Calculated properties

| formula | space group | case | method | remark | energy of formation [eV] |
|---|---|---|---|---|---|
| AlIrV6 | Pm-3 | neutral vanadium vacancy (Vac_V), 32-site supercell, all Δμ = 0 relative to the elemental phases | r²SCAN | - | 3.13 |
| BaIrGa2 | P63/mmc | neutral H interstitial, 32-atom cell, from the pure elements | MS1 | doubtful: it includes the strain energy of another functional's geometry | -0.48 |
| S7TaTeW3 | P3m1 | neutral S interstitial (S_i), 36-site supercell, all Δμ = 0 relative to the elemental phases | SevenNet-l3i5 (machine-learned potential) | doubtful: it includes the strain energy of another functional's geometry | 1.17 |
| MgAu5Ag2 | C2/m | neutral Mg vacancy, 32-atom cell, from the pure elements | HSE | doubtful: it includes the strain energy of another functional's geometry | 2.04 |
| Hf2Zr2S5Te3 | P1 | neutral Te-on-S antisite (site 4 of 5), 24-atom cell, from the pure elements | HSE06+D3(BJ) | doubtful: it includes the strain energy of another functional's geometry | 1.24 |
| MoNi4Pt | F-43m | neutral Pt vacancy (VPt), 24-site supercell, all Δμ = 0 relative to the elemental phases | MS0 | doubtful: it includes the strain energy of another functional's geometry | 3.11 |
| Mo8V | I4/mmm | neutral Mo vacancy (Vac_Mo) (next to 8 Mo), 27-atom cell, Mo-rich growth conditions | r²SCAN | - | 3.35 |
| Cd5Hg3Se6Te2 | P1 | neutral Cd vacancy (VCd) (site 4 of 5), 32-site supercell, all Δμ = 0 relative to the elemental phases | HSE | doubtful: it includes the strain energy of another functional's geometry | 3.87 |